PF₃ adsorbed on the Al/Ni termination of NiAl(110) / rev-vdW-DF2 (remark: this method missed its lab check) / adsorption energy (negative if bound): -1.03 eV / formation energy (against HF(g), PH3(g) and H2(g)): -2.43 eV
amorphous In-Ga oxide (In:Ga = 1:5), O atom (bonded to 3 Ga; 2.76 Å from the defect) at interstitial H (charge -1; as a hydroxyl; nearest metals Ga at 2.5 Å, In at 2.5 Å, Ga at 2.5 Å, Ga at 2.8 Å and In at 2.9 Å) / HSE06 on r2SCAN geometries (remark: such values missed their lab check; a learned potential made the glass; metals trap two of the electrons, and in HSE06 such forms are almost never as stable as charge +1) / quadrupole coupling C_Q of ¹⁷O: 5.79 MHz
an N dangling bond (backed by two Ga and one Al) near the interface of Al2O3 on Al0.25Ga0.75N(0001), 1.3 Å into the Al0.25Ga0.75N from interface 2, the N face, (000-1), of Al0.25Ga0.75N against Al2O3 / HSE06 (remark: one site in one model) / net spin moment (charge state 0): 1 μB / length of the N atom's shortest bond, to Al (charge state 0): 1.893 Å / intrinsic atomic orbital (IAO) charge of the N atom (charge state 0): -0.63 e / largest Hirshfeld spin of one atom, on N (charge state 0): 0.75 μB
the gas-phase reaction Mo2F10 → 2 MoF5 / RPBE//PBE0-D3(BJ) (remark: not checked against measurements; a ground state's spin is unsure) / dissociation enthalpy at 298 K: 35.9 kJ/mol